Simulation summary

A sheet of PbBrI (R3m) (1 layer) was studied in vdW-DF-cx (remark: doubtful), where its ionization energy equals 6.89 eV.
Within DFT-LDA, RuLaSrBaO6 (R3, No. 146) is found to have a maximum atom-resolved spin moment of 1.464 μB.
ZrInN2 (P4/mmm) was studied in DFT (PBE), where its bulk modulus equals 185 GPa.
Within PET-OMat-S (machine-learned potential), a neutral tellurium-site vacancy (site 1 of 3) in MoWSTe3 (P3m1, No. 156) (24-atom cell, from the pure elements) (remark: doubtful: it includes the strain energy of another functional's geometry) is found to have a defect formation enthalpy ΔHf of 2.36 eV.
A neutral niobium-site vacancy (site 1 of 3) in VNb3Se8 (P3m1, No. 156) (36-atom cell, from the pure elements) was studied in MACE-MPA-0 (machine-learned potential) (remark: doubtful: it includes the strain energy of another functional's geometry), where its defect formation enthalpy ΔHf equals 3.98 eV.
Within DFT (PBE), AlIn3NP3 (Amm2, No. 38) is found to have a cell parameter a of 3.959 Å, a lattice constant b of 7.969 Å, a lattice parameter c of 11.25 Å, a crystal density of 4.477 g/cm^3, an average nearest-neighbour interatomic distance of 2.295 Å and an Al–neighbour distance averaged over the 4 closest atoms of 2.353 Å.
Within DFT (PBEsol), the (001) surface of Fe (Fm-3m) (6.8 Å film) (remark: doubtful) is found to have an average nearest-neighbour interatomic distance of 2.309 Å, a z_max − z_min of the slab's atomic positions of 4.920 Å and a shortest interatomic distance d_min of 2.309 Å.
Within WC, a (10-10)-oriented MoTaN2 surface (P-3m1, No. 164) (7.5 Å film) is found to have a density of electronic states g(E) within roughly 0.2 eV on either side of the Fermi level of 0.418 states/eV per atom.
Within r2SCAN meta-GGA, PbSr2BaO (P4/mmm, No. 123) is found to have a maximum zone-centre phonon frequency ω_max of the modelled cell of 255.0 cm⁻¹ and an energy of mixing ΔE_mix (reference states: Ba3PbO and Sr3PbO, both in space group Pm-3m) of 27.67 meV atom⁻¹.
WSi3C4 (P3m1) was studied in RPBE, where its density of electronic states g(E) within roughly 0.4 eV on either side of the Fermi level equals 0.192 states/eV per atom.
A germanium-for-aluminum substitution in a sheet of aluminum monosulfide (AlS) (1 in 18) was studied in r2SCAN meta-GGA, where its cell parameter a equals 3.560 Å, its vertical distance between the top and bottom atoms equals 4.753 Å, its mean distance between the dopant and its 4 nearest neighbours equals 2.383 Å and its relative change in area per atom equals -0.987 %.
Within HSE06@PBE, an ultrathin sheet of HfSSe (P3m1, No. 156) (1 layer) is found to have an E_vac − E_CBM of 4.66 eV.
The (110) surface of ZrPtSi (F-43m) (8.6 Å film) was studied in rev-vdW-DF2 (remark: doubtful: it includes the strain energy of another functional's geometry), where its γ_surf equals 2.23 J m⁻².
Within PBE+D3, a tellurium-for-arsenic substitution in Al4P3As (Amm2, No. 38) (under -1.2% of biaxial strain in the (001) plane, 1 in 4) is found to have an energy of substitution of 1.20 eV.
GeSi14C (P3m1) was studied in DFT-LDA, where its density of electronic states g(E) within roughly 0.4 eV on either side of the Fermi level equals 0.081 states/eV per atom.
Within DFT (PBEsol), VNbC (P3m1, No. 156) is found to have a cell parameter a of 2.999 Å, a lattice parameter c of 4.718 Å, a crystal density of 7.043 g/cm^3, an average nearest-neighbour interatomic distance of 2.076 Å and a shortest interatomic distance d_min of 2.031 Å.